Calculations on L12 CrPd3 (sheared by +2.25% between the [110] and [001] axes) with r2SCAN+rVV10 (remark: not the ground state) yield a density of states within about 0.2 eV of the Fermi level of 1.336 states/eV per atom, a mean Fermi velocity of 2.757 10⁵ m/s, a spin polarisation near the Fermi level of 50.22 %, a largest spin moment on one atom of 3.394 μB, an energy relative to the unstrained cell of 2.068 meV/atom and a shear stress of 2.058 GPa.

With HSE06, we obtain for NiAs-type niobium(II) sulfide (uniaxial [1-100] strain of -2%) a density of states within about 0.2 eV of the Fermi level of 0.542 states/eV per atom, a mean Fermi velocity of 6.677 10⁵ m/s, an energy relative to the unstrained cell of 3.952 meV/atom and a uniaxial stress, positive in tension of -4.359 GPa.

Calculations on Y2Ni2Ga (Immm) with r2SCAN+rVV10 yield a density of states within about 0.2 eV of the Fermi level of 0.620 states/eV per atom.

With TM, we obtain for SrCa2Cd (P4mm) a density of states within about 0.2 eV of the Fermi level of 1.027 states/eV per atom.

With r²SCAN, we obtain for Ti4SiN3 (R-3m) a density of states within about 0.2 eV of the Fermi level of 0.558 states/eV per atom.

With r²SCAN, we obtain for NbRu3Al2 (Cmmm) a density of states within about 0.2 eV of the Fermi level of 0.310 states/eV per atom, a Drude plasma energy (mean over directions) of 4.310 eV and a resistivity times mean free path, ρλ (mean over directions) of 16.36 10⁻¹⁶ Ω m².

With r²SCAN, we obtain for NbRu3 (I4/mmm) (constrained to the NbAl3 lattice) a density of states within about 0.2 eV of the Fermi level of 1.238 states/eV per atom, a mean Fermi velocity of 3.848 10⁵ m/s, a Drude plasma energy (mean over directions) of 6.423 eV, a Drude plasma energy (in the basal plane) of 5.999 eV, a Drude plasma energy (along c) of 7.199 eV and a resistivity times mean free path, ρλ (mean over directions) of 5.643 10⁻¹⁶ Ω m².

Calculations on Ta2RuCu (Cmmm) with r2SCAN+D3(BJ) yield a density of states within about 0.2 eV of the Fermi level of 0.633 states/eV per atom and a mean Fermi velocity of 5.103 10⁵ m/s.

With r²SCAN, we obtain for RhIn2 (Cmc2_1) (uniaxial [001] strain of +3%, laterally clamped) a density of states within about 0.2 eV of the Fermi level of 0.377 states/eV per atom, an energy relative to the unstrained cell of 7.890 meV/atom and a uniaxial stress, positive in tension of 3.751 GPa.

Calculations on Nb2VMoC4 (R3m) with r2SCAN+SOC yield a density of states within about 0.2 eV of the Fermi level of 0.429 states/eV per atom.

With LAK, we obtain for Sb3AlN3P (P3m1) (constrained to the In3AlN3P lattice) a density of states within about 0.2 eV of the Fermi level of 0.315 states/eV per atom.

With HSE06, we obtain for HfTiZnGa (I-4m2) a density of states within about 0.2 eV of the Fermi level of 0.583 states/eV per atom and a mean Fermi velocity of 3.943 10⁵ m/s.